Calculated properties

1. Nb₂Br₇Cl (#8): r2SCAN meta-GGA (remark: doubtful) m_h* (harmonic average over directions) 4.516 m_0
2. Cu3Au-type SnNi₃, (001) in-plane biaxial strain of +1%: HSEsol average Fermi velocity 3.082 10⁵ m/s
3. AlSiTe₃ (#12): rev-vdW-DF2 theoretical E_g^dir 1.149 eV
4. InHgPS (#160), cell parameters taken from HgInPSe: r2SCAN meta-GGA average nearest-neighbor distance 2.533 Å, avg. NN distance at the S site (4 neighbors) 2.664 Å